{"compound": "tetragonal InGaAl2P4", "space_group": "#121", "system": "Ge dopant on an Al site (Ge(Al)), 1 out of 16", "method": "HSE06", "theoretical width of the largest electronic gap close to E_F [eV]": 2.071, "theoretical E_gap (HOMO-LUMO) [eV]": 0.000}
{"compound": "orthorhombic Cd3S2Te (010) surface", "space_group": "#43", "system": "6.4 Å thick film", "method": "HSE06", "specific surface energy [J/m^2]": 0.31}